DFT results

InTaO4 (indium tantalate) [Cmmm], (001) biaxial strain, ε = +1.5%
functional: optB88-vdW
calculated smallest direct gap: 2.347 eV